Calculated properties

| compound | symmetry | system | theory | remark | result |
|---|---|---|---|---|---|
| α-aluminum oxide | - | silver in an interstitial position (Ag_{i}), total magnetic moment 1 μB for q = 0 and 0 μB for q = -1, metastable configuration at q = 0 | HISS + one-dimensional multiphonon theory with HSE06 coupling | one charge is never the lowest (negative U); near or past the s-wave limit, so it only shows fast capture; such values missed their lab check badly, and real capture can be far faster | direct multiphonon-emission cross section for conduction-band electron capture at 300 K, q = 0 9.1e-14 cm² |
| wurtzite gallium nitride | No. 186 | fluorine in an interstitial position paired with a phosphorus substitutional on nitrogen (F_{i}–P_{N}), net magnetization 1 μB (q = 0), 0 μB (q = -1) | DD-r2SCAN + one-dimensional multiphonon theory with HSE06 coupling | one charge is never the lowest (negative U); such values missed their lab check badly, and real capture can be far faster | direct multiphonon-emission cross section for conduction-band electron capture at 300 K, q = 0 1.2e-19 cm² |
| quartz (silica) | No. 154 | tin substitutional on silicon paired with a fluorine substitutional on oxygen (Sn_{Si}–F_{O}), total magnetic moment 1 μB for q = 0 and 0 μB for q = -1, metastable configuration at q = -1 | r2SCAN + one-dimensional multiphonon theory with HSE06 coupling | it has rearranged away from the named sites; such values missed their lab check badly, and real capture can be far faster | direct multiphonon-emission cross section for conduction-band electron capture at 300 K, q = 0 5.3e-19 cm² |
| InGaZnO4 (IGZO) | No. 10 | zinc on the gallium site paired with a tungsten substitutional on indium (Zn_{Ga}–W_{In}), ordered-cation cell, In site, coordination number 6 (O), d_avg = 2.19 Å, M = 1 μB (q = +1), M = 2 μB (q = 0), metastable at q = +1 | DD-r2SCAN + one-dimensional multiphonon theory with HSE06 coupling | other routes probably dominate; such values missed their lab check badly, and real capture can be far faster | direct multiphonon-emission cross section for conduction-band electron capture at 300 K, q = +1 8.5e-15 cm² |
| monoclinic hafnia | No. 14 | oxygen vacancy paired with a barium substitutional on hafnium (V_{O}–Ba_{Hf}), on O bonded to 3 Hf at 2.08 Å on average, magnetization 1 μB per cell at charge -1 and 0 μB per cell at charge -2 | r2SCAN + one-dimensional multiphonon theory with HSE06 coupling | depends on where the coupling is taken; such values missed their lab check badly, and real capture can be far faster | direct multiphonon-emission cross section for conduction-band electron capture at 300 K, q = -1 2.3e-21 cm² |
| wurtzite aluminum nitride | - | arsenic substitutional on aluminum (As_{Al}), net magnetization 1 μB (q = +1), 0 μB (q = 0) | r2SCAN + one-dimensional multiphonon theory with HSE06 coupling | one charge is never the lowest (negative U); one vibration describes it poorly; depends on where the coupling is taken; such values missed their lab check badly, and real capture can be far faster | direct nonradiative multiphonon hole capture cross section at T = 300 K, initial charge state 0 2.9e-17 cm² |
| monoclinic zirconium dioxide | - | palladium substitutional on zirconium (Pd_{Zr}), total magnetic moment 1 μB for q = -1 and 0 μB for q = -2, metastable configuration at q = -2 | r2SCAN + one-dimensional multiphonon theory with HSE06 coupling | a lower electronic state was found; the host also self-traps holes; other routes probably dominate; such values missed their lab check badly, and real capture can be far faster | direct nonradiative multiphonon hole capture cross section at T = 300 K, initial charge state -2 2.5e-22 cm² |
| 4H-silicon carbide | No. 186 | zinc substitutional on silicon (Zn_{Si}), Si(h) site, total magnetization 1 μ_B (q = -1) and 0 μ_B (q = -2) | r2SCAN + one-dimensional multiphonon theory with HSE06 coupling | from an extrapolated curve; other routes probably dominate; such values missed their lab check badly, and real capture can be far faster | direct nonradiative multiphonon hole capture cross section at T = 300 K, initial charge state -2 1.1e-16 cm² |
| diamond cubic silicon | No. 227 | silicon self-interstitial paired with substitutional germanium (Si_{i}–Ge_{Si}), net magnetization 0 μB (q = +2), 1 μB (q = +1) | DD-r2SCAN + one-dimensional multiphonon theory with HSE06 coupling | one charge is never the lowest (negative U); the carrier changes its orbital on the way; such values missed their lab check badly, and real capture can be far faster | direct nonradiative multiphonon hole capture cross section at T = 300 K, initial charge state +1 9.6e-18 cm² |
| wurtzite zinc oxide | No. 186 | tellurium substitutional on oxygen (Te_{O}), net magnetization 1 μB (q = +1), 0 μB (q = 0) | r2SCAN + one-dimensional multiphonon theory with HSE06 coupling | depends on where the coupling is taken; such values missed their lab check badly, and real capture can be far faster | direct nonradiative multiphonon hole capture cross section at T = 300 K, initial charge state 0 1.4e-16 cm² |
| hexagonal lanthana | No. 164 | tin substitutional on lanthanum (Sn_{La}), total magnetic moment 0 μB for q = +1 and 1 μB for q = 0, metastable configuration at q = +1 | DD-r2SCAN + one-dimensional multiphonon theory with HSE06 coupling | one charge is never the lowest (negative U); from an extrapolated curve; other routes probably dominate; such values missed their lab check badly, and real capture can be far faster | direct multiphonon-emission cross section for conduction-band electron capture at 300 K, q = +1 2.2e-19 cm² |
| ordered Hf0.5Zr0.5O2 | No. 7 | nitrogen substitutional on oxygen (N_{O}), O site, CN = 1 Hf + 2 Zr, ⟨d⟩ = 2.11 Å, M = 0 μB (q = +3) and 1 μB (q = +2), metastable geometry for q = +2 | r2SCAN + one-dimensional multiphonon theory with HSE06 coupling | it has rearranged away from the named sites; the carrier changes its orbital on the way; one vibration describes it poorly; from an extrapolated curve; near or past the s-wave limit, so it only shows fast capture; such values missed their lab check badly, and real capture can be far faster | direct multiphonon-emission cross section for conduction-band electron capture at 300 K, q = +3 1.4e-12 cm² |
| anatase titanium dioxide | No. 141 | manganese substitutional on titanium (Mn_{Ti}), net magnetization 2 μB (q = +1), 3 μB (q = 0) | HISS + one-dimensional multiphonon theory with HSE06 coupling | the same atoms are lower as another defect; the spin is unsure; may be a broken-symmetry spin state; the host also self-traps holes; such values missed their lab check badly, and real capture can be far faster | direct nonradiative multiphonon hole capture cross section at T = 300 K, initial charge state 0 6.7e-15 cm² |
| β-Si3N4 | P63/m | Ge on Si's site next to P on Si's site, net spin 1 μB at charge 0 and 0 μB at charge -1, in a metastable form at charge 0 | DD-r2SCAN + one-dimensional multiphonon theory with HSE06 coupling | one charge is never the lowest (negative U); it has rearranged away from the named sites; one vibration describes it poorly; near or past the s-wave limit, so it only shows fast capture; such values missed their lab check badly, and real capture can be far faster | direct multiphonon-emission cross section for conduction-band electron capture at 300 K, q = 0 1.7e-13 cm² |
| diamond-cubic germanium | - | substitutional sulfur paired with substitutional boron (S_{Ge}–B_{Ge}), net magnetization 0 μB (q = +1), 1 μB (q = 0) | HISS + one-dimensional multiphonon theory with HSE06 coupling | such values missed their lab check badly, and real capture can be far faster | direct nonradiative multiphonon hole capture cross section at T = 300 K, initial charge state 0 1.7e-15 cm² |
| sinoite (disilicon dinitride oxide) | - | chromium substitutional on silicon (Cr_{Si}), net magnetization 3 μB (q = -1), 4 μB (q = -2) | HISS + one-dimensional multiphonon theory with HSE06 coupling | depends on where the coupling is taken; such values missed their lab check badly, and real capture can be far faster | direct multiphonon-emission cross section for conduction-band electron capture at 300 K, q = -1 2.9e-20 cm² |